Computed values

At the DFT-HSE06 level, Hf on La's site next to Hf on La's site in hexagonal La2O3 in P-3m1 (charge +1, spin 1/2, about C1 symmetry, nucleus: La with 7 O at 2.38 to 3.04 Å, 3.48 Å from the atom with the most spin, mean of 2 alike) (remark: this charge is never the stable one; the isotropic part lacks core polarization) shows an A_iso(¹³⁹La) of 27.8 MHz and an axial component T of the ¹³⁹La A-tensor (A∥ = a_iso + 2T) of 5.80 MHz.